First-principles data

Crystal, Case, Method, Remark, Result
"Si(111)(2×2) + 15.6 H/nm², adsorbed on the bare adatom–rest-atom surface", "removal of one surface atom as SiH2(g), 1.53 nm² cell", HSE06//r2SCAN+rVV10, "not checked against measurements; a rebuilt layer, which a real surface needn't reach; an upper bound", "minimum removal energy over the sites sampled, any ligands coming from the surface 2.58 eV"
interstitial O in amorphous In-Ga-Zn-O with an In:Ga:Zn atomic ratio of 1:1:2, "at a site where it rests at charge 0 as a peroxide ion, with O bonded to Zn at 1.96 Å, In at 2.16 Å, and O bonded to Zn at 2.00 Å, Zn at 2.25 Å, Fermi level at the conduction band minimum, against ½O2", HISS, "a learned potential made the glass; not checked against measurements, and a related check on crystals missed; a single hole may be bound too weakly; one site in one model", formation energy in charge state -1 0.22 eV
single gas-phase pair of neutral P and In atoms, "lowest electronic state found, relative to the separate atoms", scalar-relativistic Hartree-Fock, not checked against measurements, pair potential V(r) at r = 0.25 Å 7891.2 eV; pair potential V(r) at r = 0.3 Å 5261.0 eV; pair potential V(r) at r = 0.35 Å 3652.8 eV; pair potential V(r) at r = 0.4 Å 2565.8 eV; pair potential V(r) at r = 0.45 Å 1848.3 eV; pair potential V(r) at r = 0.5 Å 1367.7 eV
amorphous InGaZnO4 generated with a cooling rate of 3 K/ps, "Zn atom (bonded to 4 O; 3.17 Å from the defect) at an O vacancy holding two H (charge +2; as one H on metal and a hydroxyl; the missing O was bonded to 1 In, 1 Ga and 2 Zn; nearest metals Ga at 1.9 Å, Zn at 2.1 Å, Zn at 2.5 Å, In at 2.6 Å and Ga at 3.5 Å)", LAK on r2SCAN geometries, such values missed their lab check; a learned potential made the glass; includes a lasting rearrangement of the glass, ⁶⁷Zn C_Q -32.5 MHz
monoclinic HfO2, "pair made of a substitutional carbon impurity at the oxygen site and a substitutional sulfur impurity at the oxygen site, charge -2, at a 4-fold site of O and a 3-fold site of O, C1 symmetry", HSE06 at r2SCAN's lattice, -, average distance between the defect C atom and 4 neighboring Hf atoms 2.118 Å
the reaction CHCHCHC* → CHCHC* + CH* on Ru(10-11), -, harmonic transition-state theory on rev-vdW-DF2, this method missed its lab check on barriers, "log10 of the rate constant of the forward reaction in s⁻¹ at 200 °C 5.3; log10 of the rate constant of the forward reaction in s⁻¹ at 300 °C 6.7; log10 of the rate constant of the forward reaction in s⁻¹ at 400 °C 7.6; log10(k_rev/s⁻¹) at 300 °C, per site at unit coverages 1.3"
TaF5(ads) on bare α-phase Al2O3(0001), "coverage 0.73 per nm², intact", r2SCAN+rVV10, -, surface preparation energy (distortion to the adsorption geometry) 2.66 eV; molecular deformation energy on adsorption 5.51 eV; E_int between the deformed adsorbate and surface -12.79 eV; non-local van der Waals contribution to the adsorption energy -0.47 eV; change in zero-point energy upon adsorption 0.07 eV; highest harmonic ν̃ of the adsorbate 692 cm⁻¹
amorphous AlOF, "reaction Al(CH3)* + F* + Al(CH3)3(g) → Al(CH3)2* + AlF(CH3)2(g) at a top Al atom (originally bonded to 4 F and 2 O), in a rebuilt form of the surface, 1.39 nm² cell", HSE06-D3(BJ)//r2SCAN+rVV10, not checked against measurements; a state may be metastable; one site of one small amorphous model, reaction energy ΔE for taking up the ligand 0.72 eV